First-principles data

Task: estimate the ωB97M-V with measured sublimation enthalpies and rev-vdW-DF2's formation energy of the solid result for the reaction Ni(Me-amd)2(g) + Si2H6(g) → NiSi2(s) + 2 CH3NC(CH3)NCH2(g) + 4 H2(g) (Me-amd: N,N'-dimethylacetamidinate) (remark: this method missed its lab check).
Answer: reaction enthalpy at 298 K -0.18 eV

Task: estimate the CCSD(T) with measured sublimation enthalpies and rev-vdW-DF2's formation energy of the solid result for the reaction 5 Ti(N(CH3)2)2Cl2(g) + 19 SiH2Cl2(g) → Ti5Si3(s) + 16 SiHCl3(g) + 10 CH3NCH2(g) + 16 H2(g).
Answer: reaction enthalpy at 298 K 12.64 eV

Task: estimate the ωB97M-V with measured sublimation enthalpies result for the reaction Ir(hfac)(CO)2(g) + 5/2 O3(g) → Ir(s) + CF3CHO(g) + 3/2 CF2O(g) + 1/2 CO2(g) + 3 CO(g) + 5/2 O2(g) (hfac: hexafluoroacetylacetonate) (remark: this method missed its lab check).
Answer: reaction enthalpy at 298 K -8.17 eV

Task: estimate the ωB97M(2) with measured sublimation enthalpies and rev-vdW-DF2's formation energy of the solid result for the reaction TiCl4(g) + 4 Si2H6(g) → TiSi2(s) + 2 SiCl2(g) + 4 H2(g) + 4 SiH4(g) (remark: the same calculation in ωB97M-V missed its lab check).
Answer: reaction enthalpy at 298 K 1.17 eV